Calculated properties

ZrO2 (P42/nmc), Ir on Zr's site
functional: r2SCAN meta-GGA
nearest-neighbour distance dNN of Ir (neighbour: O), charge +7: 1.82 Å
displacement of Ir from the lattice site in charge state +7: 0.05 Å
nearest-neighbour distance dNN of Ir (neighbour: O), charge +5: 1.86 Å
displacement of Ir from the lattice site in charge state +5: 0.16 Å
nearest-neighbour distance dNN of Ir (neighbour: O), charge -1: 2.03 Å
displacement of Ir from the lattice site in charge state -1: 0.42 Å

anatase titanium(IV) oxide (I4_1/amd), Ir substitutional on Ti
functional: r2SCAN meta-GGA
nearest-neighbour distance dNN of Ir (neighbour: O), charge +5: 1.83 Å
displacement of Ir from the lattice site in charge state +5: 0.01 Å
nearest-neighbour distance dNN of Ir (neighbour: O), charge +4: 1.82 Å
displacement of Ir from the lattice site in charge state +4: 0.08 Å
nearest-neighbour distance dNN of Ir (neighbour: O), charge 0: 1.93 Å
displacement of Ir from the lattice site in charge state 0: 0.05 Å

rhombohedral IGZO (R3m), Ir substitutional on Ga
functional: HSE06 hybrid DFT
nearest-neighbour distance dNN of Ir (neighbour: O), charge +3: 1.84 Å
displacement of Ir from the lattice site in charge state +3: 0.12 Å
nearest-neighbour distance dNN of Ir (neighbour: O), charge +2: 1.89 Å
displacement of Ir from the lattice site in charge state +2: 0.01 Å
nearest-neighbour distance dNN of Ir (neighbour: O), charge +1: 1.91 Å
displacement of Ir from the lattice site in charge state +1: 0.11 Å